At the LDA level, Sn3Bi2Se6 (space group P-31m) (remark: doubtful: it includes the strain energy of another functional's geometry) shows a formation energy from the elements of -0.31 eV per atom.